DFT results

TiWNb₅Ru₇ in Amm2 by PET-OMat-S (machine-learned potential) => volume 15.9 Å³ per atom
CsKBr₂ in P-3m1, +1.5% biaxial strain in the (0001) plane, other dimensions held by PBEsol => calculated smallest direct gap 4.199 eV